Simulation summary

According to ωB97M-V//PBE0-D3(BJ), the gas-phase reaction As(OiPr)3 + NH3 → As(NH2)(OiPr)2 + iPrOH (remark: not checked against measurements) has a reaction enthalpy at 298 K of 31.8 kJ/mol, a Gibbs energy of reaction at 298 K and 1 bar of 21 kJ/mol, a Gibbs energy of reaction at 500 K and 1 bar of 11 kJ/mol and a Gibbs energy of reaction at 700 K and 1 bar of 0.0 kJ/mol. At the optB88-vdW//PBE0-D3(BJ) level, the gas-phase reaction SiCl3OCH(CH2N(CH3)2)(CH3) → CH3CHCHN(CH3)CH3 + SiCl3OH (remark: not checked against measurements) shows a reaction enthalpy at 298 K of 44.6 kJ/mol. According to RPBE//PBE0-D3(BJ), the gas-phase reaction Al(N(CH3)2)2Cp → Al(CH3NCH2)Cp + HN(CH3)2 (remark: not checked against measurements) has a reaction enthalpy at 298 K of 178.0 kJ/mol. At the optB88-vdW//PBE0-D3(BJ) level, the gas-phase reaction Ru(CH3)Cp(CO)2 → Ru(CH3)(CO)2 + Cp (remark: not checked against measurements) shows a reaction enthalpy at 298 K of 406.5 kJ/mol. At the ωB97M-V//PBE0-D3(BJ) level, the gas-phase reaction MoO2Br → MoO2 + Br (remark: not checked against measurements) shows a reaction enthalpy at 298 K of 370.0 kJ/mol. According to CCSD(T)//PBE0-D3(BJ), the gas-phase reaction As(OiPr)3 → As(OH)(OiPr)2 + propene (remark: not checked against measurements) has a reaction enthalpy at 298 K of 60.1 kJ/mol. At the CCSD(T)//PBE0-D3(BJ) level, the gas-phase reaction CH3C(CH2)NCCH2 → CH2CCH2 + CH2CNH (remark: not checked against measurements) shows a reaction enthalpy at 298 K of 136.9 kJ/mol. At the CCSD(T)//PBE0-D3(BJ) level, the gas-phase reaction WOBr4 + H2 → W(O)HBr3 + HBr (remark: not checked against measurements) shows a reaction enthalpy at 298 K of 59.2 kJ/mol. At the r²SCAN-D4//ωB97X-D3(BJ) level, the gas-phase ligand exchange NbF5 + AlI3 → NbF4I + AlFI2 (remark: not checked against measurements) shows a reaction enthalpy at 298 K of 6.4 kJ/mol. At the r²SCAN-D4//PBE0-D3(BJ) level, the gas-phase reaction Al(acac)I2 → Al(CH3C(O)CHC(CH2)O)I2 + H (acac: acetylacetonate) (remark: not checked against measurements) shows a reaction enthalpy at 298 K of 369.3 kJ/mol. At the ωB97M-V//PBE0-D3(BJ) in PySCF level, the gas-phase reaction CF2O → CFO + F shows a reaction enthalpy at 298 K of 512.2 kJ/mol. According to PBE0-D3(BJ), the gas-phase reaction Fe(hfac)3 + H2O → Fe(OH)(hfac)2 + Hhfac (hfac: hexafluoroacetylacetonato) (remark: not checked against measurements; a ground state's spin is unsure) has a reaction enthalpy at 298 K of 69.4 kJ/mol and a reaction entropy at 298 K and 1 bar of 69 J/(mol K). According to PBE0-D3(BJ), the gas-phase reaction TiCp(OMe)3 + SiH4 → TiCpH(OMe)2 + SiH3(OMe) (remark: not checked against measurements) has a reaction enthalpy at 298 K of 43.2 kJ/mol and a reaction entropy at 298 K and 1 bar of 20 J/(mol K). At the ωB97M-V//PBE0-D3(BJ) level, the gas-phase reaction ZrI4 + H2O → ZrI3(OH) + HI (remark: not checked against measurements) shows a reaction enthalpy at 298 K of -7.3 kJ/mol, a Gibbs energy of reaction at 298 K and 1 bar of -15 kJ/mol, a Gibbs energy of reaction at 500 K and 1 bar of -22 kJ/mol and a Gibbs energy of reaction at 700 K and 1 bar of -30 kJ/mol. At the CCSD(T)//PBE0-D3(BJ) level, the gas-phase reaction MoCl4 + SiH4 → MoHCl3 + SiH3Cl (remark: not checked against measurements) shows a reaction enthalpy at 298 K of 15.1 kJ/mol. At the CCSD(T)//PBE0-D3(BJ) level, the gas-phase reaction SiH3Cl + NH3 → SiH3(NH2) + HCl shows a reaction enthalpy at 298 K of 42.3 kJ/mol. According to PW6B95-D3(BJ)//ωB97X-D3(BJ), the gas-phase abstraction Ru(cymene)(tmm) + H → Ru(cyclo[C(CH(CH3)2)CHCHC(CH2)CHCH])(tmm) + H2 (cymene: p-cymene, tmm: trimethylenemethane) (remark: the same calculation in ωB97M-V missed its lab check on transition metals' reaction enthalpies) has a reaction enthalpy at 298 K of -58.2 kJ/mol. At the CCSD(T)//PBE0-D3(BJ) level, the gas-phase reaction MoO2Cl2 → MoOCl2 + O (remark: not checked against measurements) shows a reaction enthalpy at 298 K of 589.6 kJ/mol. At the ωB97M-V//PBE0-D3(BJ) level, the gas-phase reaction PdCp(allyl) + H2 → PdCpH + propene (remark: not checked against measurements) shows a reaction enthalpy at 298 K of 111.9 kJ/mol, a Gibbs energy of reaction at 298 K and 1 bar of 89 kJ/mol, a Gibbs energy of reaction at 500 K and 1 bar of 74 kJ/mol and a Gibbs energy of reaction at 700 K and 1 bar of 60 kJ/mol. At the r²SCAN-D4//ωB97X-D3(BJ) level, the gas-phase ligand exchange CuCl + Al(N(CH3)2)3 → Cu(N(CH3)2) + Al(N(CH3)2)2Cl (remark: not checked against measurements) shows a reaction enthalpy at 298 K of 46.0 kJ/mol. According to r²SCAN-D4//ωB97X-D3(BJ), the homogeneous gas reaction Pt(CH3)2(CO)2 + SiH2 → Pt(SiH2CH3)(CH3)(CO)2 (bond insertion) (remark: the same calculation in ωB97M-V missed its lab check on transition metals' reaction enthalpies) has a reaction enthalpy at 298 K of -325.9 kJ/mol. At the PBE0-D3(BJ) level, the gas-phase reaction Ta(OMe)5 + H2O → Ta(OH)(OMe)4 + MeOH (remark: not checked against measurements) shows a reaction enthalpy at 298 K of 5.1 kJ/mol and a reaction entropy at 298 K and 1 bar of 8 J/(mol K). According to PW6B95-D3(BJ)//ωB97X-D3(BJ), the metathesis reaction TiCl4 + AlI3 → TiCl3I + AlClI2 in the gas phase (remark: not checked against measurements) has a reaction enthalpy at 298 K of -0.3 kJ/mol. At the CCSD(T)//PBE0-D3(BJ) level, the gas-phase reaction CH3CH(CH3)NH2 → CH3CHCH3 + NH2 (remark: not checked against measurements) shows a reaction enthalpy at 298 K of 356.0 kJ/mol. At the RPBE//PBE0-D3(BJ) level, the gas-phase reaction Al(CH3)ClF → Al(CH3)Cl + F (remark: not checked against measurements) shows a reaction enthalpy at 298 K of 620.9 kJ/mol. At the PBE0-D3(BJ) level, the gas-phase reaction BiH2(OMe) → BiH3 + HCHO (remark: not checked against measurements) shows a reaction enthalpy at 298 K of 86.6 kJ/mol and a reaction entropy at 298 K and 1 bar of 142 J/(mol K). According to r²SCAN+rVV10//PBE0-D3(BJ), the gas-phase reaction CF2CCHCCF → CF2CCCCF + H has a reaction enthalpy at 298 K of 309.0 kJ/mol. At the PBE0-D3(BJ) level, the gas-phase reaction RhCp(CO)2 → Rh(CO)2 + Cp (remark: not checked against measurements) shows a reaction enthalpy at 298 K of 363.7 kJ/mol and a reaction entropy at 298 K and 1 bar of 205 J/(mol K). At the PW6B95-D3(BJ)//ωB97X-D3(BJ) level, the metathesis reaction TiCl4 + BH3 → TiHCl3 + BH2Cl in the gas phase (remark: not checked against measurements) shows a reaction enthalpy at 298 K of 71.6 kJ/mol. At the r²SCAN+rVV10//PBE0-D3(BJ) level, the gas-phase reaction Al(Me-amd)(CH3)2 → Al(CH3)3 + CH3NCNCH3 (Me-amd: N,N'-dimethylacetamidinate) (remark: not checked against measurements) shows a reaction enthalpy at 298 K of 268.2 kJ/mol. At the ωB97M-V//ωB97X-D3(BJ) level, the gas-phase abstraction Ir(acac)(cod) + OH → Ir(cyclo[CH2CH2CHCHCH2CHCHCH])(acac) + H2O (acac: acetylacetonate, cod: 1,5-cyclooctadiene) (remark: this method missed its lab check on transition metals' reaction enthalpies) shows a reaction enthalpy at 298 K of -107.9 kJ/mol, a Gibbs energy of reaction at 100 °C and 1 bar of -115.7 kJ/mol, a Gibbs energy of reaction at 200 °C and 1 bar of -118.0 kJ/mol, a Gibbs energy of reaction at 300 °C and 1 bar of -120.3 kJ/mol and a Gibbs energy of reaction at 400 °C and 1 bar of -122.6 kJ/mol. At the r²SCAN-D4//PBE0-D3(BJ) level, the gas-phase reaction GaMe2(NHiPr) → GaHMe2 + HN=CMe2 (remark: not checked against measurements) shows a reaction enthalpy at 298 K of 129.1 kJ/mol.